Crystal & Symmetry & Case & Theory & Remark & Result \\
\hline
magnesium tin nitride & - & (100) slab, ~9 Å thick ({10-10} of the parent hexagonal lattice), outermost Sn replaced by Si & PBEsol & - & mean distance to the nearest neighbour 1.905 Å; height between the outermost atoms 6.643 Å; distance from a replaced site to the nearest atom of the rest of the film 1.659 Å \\
intermetallic VPd & - & (001) slab, ~12 Å thick, outermost Pd replaced by Co & PBEsol & - & mean distance to the nearest neighbour 2.457 Å; height between the outermost atoms 9.515 Å; distance from a replaced site to the nearest atom of the rest of the film 2.381 Å \\
monoclinic lanthanum copper selenide (La$_{6}$CuSe$_{5}$) & C2/m & (010) facet, d$_{slab}$ = 19.1 Å & r2SCAN & - & mean distance to the nearest neighbour 2.990 Å; distance between the film's outermost nuclei 17.38 Å; shortest distance between two atoms 2.818 Å \\
cubic intermetallic MgHfPtPd(110) surface & F$\bar{4}$3m & d$_{slab}$ = 6.8 Å & r2SCAN & - & mean distance to the nearest neighbour 2.715 Å; distance between the film's outermost nuclei 5.031 Å; shortest distance between two atoms 2.650 Å \\
tetragonal palladium titanium germanide (PdTi$_{2}$Ge$_{2}$) & P4/mbm & (100) facet, d$_{slab}$ = 9.6 Å & r2SCAN & - & mean distance to the nearest neighbour 2.543 Å; distance between the film's outermost nuclei 8.543 Å; shortest distance between two atoms 2.446 Å \\
monoclinic thallium bismuth selenide (Tl$_{5}$BiSe$_{4}$) & C2/m & (010) facet, d$_{slab}$ = 6.4 Å & PBEsol & - & mean distance to the nearest neighbour 2.923 Å; distance between the film's outermost nuclei 5.182 Å; shortest distance between two atoms 2.777 Å \\
tetragonal neptunium iron silicide (NpFe$_{2}$Si$_{2}$) & I4/mmm & (100) facet, d$_{slab}$ = 7.8 Å & PBEsol & doubtful & mean distance to the nearest neighbour 2.334 Å; distance between the film's outermost nuclei 6.229 Å; shortest distance between two atoms 2.196 Å \\
intermetallic La$_{2}$AgCu & - & (110) slab, ~8 Å thick, outermost Ag replaced by Li & PBEsol & - & mean distance to the nearest neighbour 3.035 Å; height between the outermost atoms 5.798 Å; distance from a replaced site to the nearest atom of the rest of the film 3.329 Å \\
monoclinic thallium zirconium selenide (Tl$_{2}$ZrSe$_{3}$) & P2$_{1}$/m & (010) facet, d$_{slab}$ = 6.0 Å & HSE06 & - & mean distance to the nearest neighbour 2.671 Å; distance between the film's outermost nuclei 7.315 Å; shortest distance between two atoms 2.431 Å \\
elpasolite Rb$_{2}$NaNiF$_{6}$(110) surface & - & d$_{slab}$ = 5.9 Å & r2SCAN & - & mean distance to the nearest neighbour 2.083 Å; distance between the film's outermost nuclei 5.199 Å; shortest distance between two atoms 1.786 Å \\
trigonal intermetallic RuNi(11$\bar{2}$0) surface & P3m1 & d$_{slab}$ = 5.3 Å & r2SCAN & - & mean distance to the nearest neighbour 2.442 Å; distance between the film's outermost nuclei 3.927 Å; shortest distance between two atoms 2.378 Å \\
rhombohedral intermetallic TiPt$_{2}$Al$_{4}$(10$\bar{1}$1) surface & R$\bar{3}$m & d$_{slab}$ = 10.9 Å & r2SCAN & - & mean distance to the nearest neighbour 2.525 Å; distance between the film's outermost nuclei 10.18 Å; shortest distance between two atoms 2.393 Å \\